Computed values

Q: What does r²SCAN, from the elastic constants give for AlGaO<sub>3</sub> (space group R-3)?
A: The polycrystalline P-wave velocity V<sub>P</sub> is 8.83 km/s, the v<sub>t</sub> (polycrystal) is 4.89 km/s and the Debye characteristic temperature from elastic data is 775 K.

Q: What does r²SCAN+rVV10 give for NH4CdCl3-type strontium hafnium selenide?
A: The theoretical energy gap is 0.5 eV.

Task: estimate the r2SCAN result for FeCoAl4 (space group I41/amd).
Answer: volume 13 Å^3/atom

Task: estimate the r2SCAN result for Al<sub>2</sub>Fe<sub>4</sub>MoTa (space group P4/mmm).
Answer: largest atom-resolved magnetic moment 1.93 μ_B, spontaneous magnetization 0.00 T, unsigned degree of spin polarisation at E<sub>F</sub> 0.00 % and magnetic energy difference ΔE = E<sub>other</sub> − E<sub>FM</sub> (lowest-energy other order) -136 meV per magnetic atom

Q: What does r2SCAN give for Au<sub>5</sub>Ru<sub>3</sub> (space group Cmcm)?
A: The mass per unit volume is 16.69 g/cc, the signed distance to the hull of all other phases (positive above) is 37 meV per atom, the E<sub>coh</sub> per atom is 4.46 eV per atom and the total DOS at the Fermi energy is 0.49 per eV per atom.

Q: What does HSE06 give for Fr2SrCdAt6 (space group P21/c)?
A: The theoretical direct gap E<sub>g</sub>^dir is 2.47 eV.

Q: What does r2SCAN give for H<sub>6</sub>SrTi<sub>2</sub> (space group R-3m)?
A: The magnetic moment is 0.0 μB/atom.

Q: What does r2SCAN give for AuCoO<sub>2</sub> (space group R-3m)?
A: The magnetic moment is 0.0 μB/atom.

Task: estimate the r2SCAN result for B<sub>2</sub>Ba<sub>2</sub>F<sub>14</sub>Si (space group P1).
Answer: ε<sub>elec</sub> from r2SCAN 2.08

Q: What does r2SCAN give for Au<sub>2</sub>O<sub>5</sub>Pt (space group P2<sub>1</sub>/c)?
A: The formation energy from the elements is -0.2 eV per atom.

Q: What does r²SCAN+U give for Ba<sub>2</sub>Fe<sub>6</sub>O<sub>11</sub> (space group P321)?
A: The mass per unit volume is 4.43 g/cc and the signed distance to the hull of all other phases (positive above) is 88 meV per atom.

Task: estimate the the learned potential PET-MAD, at its own relaxed structure and not DFT's result for HfO<sub>5</sub>Pd<sub>2</sub> (space group C2/c).
Answer: mean atomic volume of the MLFF-optimized structure 12.20 Å^3/atom, formation energy from a machine learning potential at its own optimized geometries -1.517 eV per atom and formation energy with respect to competing phases, with relaxations and energies from the same ML interatomic potential 220 meV per atom

Q: What does r2SCAN give for SrNi4BeSi3 (space group Cmcm)?
A: The magnetic moment is 0.0 μB/atom.

Task: estimate the r2SCAN result for MnRu<sub>3</sub>Si<sub>6</sub> (space group P-4c2).
Answer: magnetic moment 0.0 μB/atom

Q: What does HSE06 give for half-Heusler BiLiMg?
A: The theoretical direct gap E<sub>g</sub>^dir is 0.75 eV.
Measurements on BiLiMg (F-43m) find a band gap of 0.4 eV (antifluorite type).

Q: What does r²SCAN+DMFT at 600 K with a fixed double counting, paramagnetic give for L12-ordered CoPt<sub>3</sub> (double counting: fixed, bands: r2scan, kelvin: 600)?
A: The band gap of the paramagnetic state from DMFT is 0.0 eV, the maximum persistent local magnetic moment along one axis in the paramagnetic state (DMFT) is 1.57 μ_B and the largest equal-time local moment ⟨m_z²⟩^(1/2) from dynamical mean-field theory (DMFT) is 1.90 μ_B.